Within r²SCAN+rVV10, SiSeS [Cmmm] is found to have a Si 3p electron count per atom (filled states) of 2.2, a Se 4p electron count per atom (filled states) of 4.4, a Se 4p-band center vs. VBM (occupied states) of -2.30 eV, a S 3p electron count per atom (filled states) of 4.5 and a S 3p-band center vs. VBM (occupied states) of -2.85 eV.
the barium indium bismuth arsenide Ba2InBiAs [P21/m] was studied in r²SCAN+rVV10, where its Ba 5p electron count per atom (filled states) equals 6.0, its centre of gravity of the occupied Ba 5p states with respect to the Fermi energy equals -14.00 eV, its In 5s electron count per atom (filled states) equals 1.3, its centre of gravity of the occupied In 5s states with respect to the Fermi energy equals -5.89 eV, its In 5p electron count per atom (filled states) equals 2.2 and its Bi 6s electron count per atom (filled states) equals 1.7.
Within r2SCAN, Ti$_3$CrAl$_2$ [Cmmm] is found to have a Ti 3d electron count per atom (filled states) of 2.9, a centre of gravity of the occupied Ti 3d states with respect to the Fermi energy of -1.75 eV, a Cr 3d electron count per atom (filled states) of 5.3, a centre of gravity of the occupied Cr 3d states with respect to the Fermi energy of -1.36 eV, an Al 3p electron count per atom (filled states) of 2.5 and a centre of gravity of the occupied Al 3p states with respect to the Fermi energy of -2.97 eV.
Mg$_3$Pd$_3$Zn$_2$ [Immm] was studied in r2SCAN, where its Pd 4d electron count per atom (filled states) equals 9.6, its centre of gravity of the occupied Pd 4d states with respect to the Fermi energy equals -3.32 eV, its Zn 3d electron count per atom (filled states) equals 10 and its centre of gravity of the occupied Zn 3d states with respect to the Fermi energy equals -7.64 eV.
PbYbBr4 [P2/m] was studied in r²SCAN+rVV10, where its Pb 6s electron count per atom (filled states) equals 1.9, its Pb 6s-band center vs. VBM (occupied states) equals -9.46 eV, its Pb 6p electron count per atom (filled states) equals 1.2, its Pb 6p-band center vs. VBM (occupied states) equals -5.79 eV, its Yb 5d electron count per atom (filled states) equals 1.0 and its Yb 5d-band center vs. VBM (occupied states) equals -5.38 eV.
CoV$_2$S$_6$ [C2/m] was studied in r²SCAN+rVV10, where its Co 3d electron count per atom (filled states) equals 7.6, its centre of gravity of the occupied Co 3d states with respect to the Fermi energy equals -2.13 eV, its V 3d electron count per atom (filled states) equals 3.8, its centre of gravity of the occupied V 3d states with respect to the Fermi energy equals -2.55 eV, its S 3p electron count per atom (filled states) equals 4.4 and its centre of gravity of the occupied S 3p states with respect to the Fermi energy equals -3.28 eV.
BaEr$_2$NiO$_5$ [Immm] was studied in r²SCAN+U, where its O 2p electron count per atom (filled states) equals 5.1 and its O 2p-band center vs. VBM (occupied states) equals -2.56 eV.
Within r²SCAN+rVV10, Ba$_6$AsP$_2$ [C2/m] is found to have a P 3p electron count per atom (filled states) of 5.0 and a centre of gravity of the occupied P 3p states with respect to the Fermi energy of -1.74 eV.